{"compound": "Cu3Au-type VPt3", "system": "(111) slab", "method": "r2SCAN meta-GGA", "work function [eV]": 5.15}
{"compound": "Hf3AlN", "space_group": "No. 63", "method": "r2SCAN meta-GGA", "volume [Å³ per atom]": 16.6}